compound	symmetry	system	functional	remark	result
fluorinated bixbyite-type Y₂O₃(111) with 3.1 F atoms/nm² in bridge sites	-	C atom (in C3H9Si; bonded to 3 H and Si; C-Si 1.85 Å) of reacted SiMe3Cl (split into C3H9Si (on O) and Cl (on Y)), coverage 0.52 per nm²	PBEsol ΔSCF on r2SCAN+rVV10 geometries	its lab check passed, but had no case like this; other products may be lower	core-level C 1s binding energy (from the vacuum level of the adsorbate-free surface, calibrated to one measured line) 289.00 eV
bcc Nb	-	Heᵢ migration, path: the lowest for long-range travel	RPBE	an unconfirmed saddle; the same calculation in PBEsol missed its lab check	migration volume (positive if pressure raises the barrier) 0.4 Å³; slope of the migration barrier with tensile biaxial strain in the (110) plane (minimum over orientations) -6 meV/%; slope of the migration barrier with tensile biaxial strain in the (110) plane (maximum over orientations) 6 meV/%; slope of the migration barrier with tensile strain under uniaxial stress along [100] (minimum over orientations) -2 meV/%; slope of the migration barrier with tensile strain under uniaxial stress along [100] (maximum over orientations) 1 meV/%
3C-SiC	F4̄3m	Hᵢ-Hᵢ pair, 3C polytype, charge 0, Cs symmetry, atom: the defect's H nearest to Si, with 1 Si as neighbours	r²SCAN	-	single-atom (Einstein) wavenumber (stiffest axis, with all other atoms held) 2236 cm-1; single-atom (Einstein) wavenumber (middle axis, with all other atoms held) 1371 cm-1; single-atom (Einstein) wavenumber (softest axis, with all other atoms held) 1363 cm-1
CoSi2	Fm-3m	cleavage through a sheet of S on Si sites in the (111) plane, fluorite-type structure, 2.05 S per nm² or 1 per 4 primitive cells of the plane, neutral cell, cut between atomic planes 1.53 Å apart, with Si outermost on both sides, with S on the relaxed surface after cleaving	r²SCAN	-	Bader charge of S -0.60 e; shortest S-Co distance 2.222 Å; height of S above the outermost host atom 0.14 Å